{"formula": "Li3Cr2O5", "sg": "P-1", "xc": "r²SCAN+U", "mass per unit volume [g cm⁻³]": 4.04, "formation energy with respect to competing phases [meV/atom]": 25}
{"formula": "Ga1 La2 O6 Sc1", "sg": "P2₁/c, #14", "xc": "HSE06", "calculated VBM–CBM gap [eV]": 6.15}
{"formula": "As2 Fe3 Mn2 Ni1", "sg": "Amm2, #38", "xc": "r²SCAN", "mass per unit volume [g cm⁻³]": 7.36, "formation energy with respect to competing phases [meV/atom]": 62, "cohesive energy per atom [eV per atom]": 4.06, "density of states at the Fermi level [per eV per atom]": 0.57}
{"formula": "Cu2NiO4", "sg": "P2/m", "xc": "r²SCAN", "formation enthalpy [eV per atom]": -0.74}
{"formula": "Gd4ThCN4", "sg": "I4/mmm", "xc": "r²SCAN", "cell volume per atom [Å³ per atom]": 16.2}
{"formula": "Ag1 K1 S3 Tl4", "sg": "Cm, #8", "xc": "r²SCAN+rVV10", "formation enthalpy [eV per atom]": -0.47}
{"formula": "B1 Na3 S3", "sg": "P1̄, #2", "xc": "PBE", "shear modulus [GPa]": 11.3, "E [GPa]": 29}
{"formula": "Cu1 Fe1 K2 O4", "sg": "R3̄m, #166", "xc": "r²SCAN+U", "remark": "the magnetic order is undecided", "magnetic moment per atom [μB/atom]": 0.38}
{"formula": "Fe1 P2 Zr2", "sg": "P2₁/m, #11", "xc": "r²SCAN+rVV10", "mass per unit volume [g cm⁻³]": 6.08, "cohesive energy per atom [eV per atom]": 5.91, "density of states at the Fermi level [per eV per atom]": 0.463}
{"formula": "Ta4AlGe", "sg": "P4/mcc", "xc": "PBE", "formation enthalpy [eV per atom]": -0.24}
{"formula": "kalsilite (KAlSiO4)", "sg": "P63", "xc": "an optimally tuned hybrid (PBE-based)", "calculated direct–fundamental bandgap difference (optimally tuned hybrid functional) [eV]": 0.09, "tuned short-range Fock exchange fraction α [%]": 38.0, "quadratic spread of the Wannier function used to tune the functional [Å²]": 1.43}
{"formula": "Bi2 Ni6 O11", "sg": "P1̄, #2", "xc": "r²SCAN+U", "mass per unit volume [g cm⁻³]": 7.13}